Computed values

## Sr3PtIn3Sn2 (P-62m), +0.5% [0001] uniaxial strain
mBEEF results
calculated VBM–CBM gap: 0.0 eV

## Ag5PO4F2 (Amm2), +1.5% [100] uniaxial strain
SOGGA results
volume: 13 Å3/atom

## ZrTiNi2Ge2 (Pmn2_1)
SevenNet-0 (machine-learned potential) results
volume: 15 Å3/atom

## Mn4Hg2SeTe5 (Cm)
DFT (PBEsol) results
net magnetization: 1.6 μB/atom

## SnGe3O8 (C2/m), +2% uniaxial strain along [100], other dimensions held
rigid-ion Morse (force field) results
E_strained − E_unstrained: 4.776 meV/atom
axial stress under uniaxial loading (tensile positive): 7.480 GPa

## MnCu2Sn (I4/mmm)
DFT (PBEsol) results
remark: not the ground state
ΔE_f: 0.1 eV/atom

## V3Al (Pm-3n), biaxial ε_∥ = +0.5%, (001) plane
SevenNet-l3i5 (machine-learned potential) results
volume: 14 Å3/atom

## Zn3SSeTe (Imm2), -1.5% [010] uniaxial strain
vdW-DF results
hole effective mass m_h* harmonically averaged over directions: 0.272 mₑ

## TiMoIr2Co4 (Amm2)
SevenNet-0 (machine-learned potential) results
ΔE_f: -0.3 eV/atom

## Ce2CuAuO2S2 (P2_1/m)
DFT (PBEsol) results
volumetric mass density: 8.234 g/cm^3
mean distance to the closest neighbouring atom: 2.395 Å
lattice parameter a: 7.803 Å
length of lattice vector b: 3.766 Å
lattice parameter c: 8.803 Å
angle between the a and c axes of the conventional cell: 96.87 °

## A15 Mo3Sn (Pm-3n)
PET-OMat-S (machine-learned potential) results
ΔE_f: 0.1 eV/atom

## ZrRu2N (P4/nmm), with the lattice vectors of ZrNb2N
PBEsol+DMFT results
largest lasting magnetic moment of any d shell in the paramagnetic regime: 0.515 μB
largest instantaneous d-shell magnetic moment: 1.683 μB
m*/m_band: 1.574

## Ga3N2As (I-4m2)
DFT (PBEsol) results
density of states within about 0.2 eV of the Fermi energy: 0.104 states/eV per atom
shear modulus (VRH average): 57.16 GPa
E_Hill: 149.2 GPa
stiffness matrix element C11: 202.7 GPa
stiffness matrix element C12: 88.08 GPa
stiffness matrix element C13: 102.6 GPa

## LaFeIrSi2 (F222), F222 ordered phase
OFR2 results
remark: doubtful: it includes the strain energy of another functional's geometry
ΔE_f: -0.9 eV/atom

## Hg3STe2 (Imm2)
HSE06 hybrid DFT results
remark: doubtful: it includes the strain energy of another functional's geometry
ΔE_f: -0.2 eV/atom

## In2Ga2AlSb5 (C2)
DFT (PBEsol) results
remark: doubtful: it relaxed to a cell whose proportions differ from the given one's by over 8%
total-energy difference E − E(ordered I-4m2): -1.112 meV/atom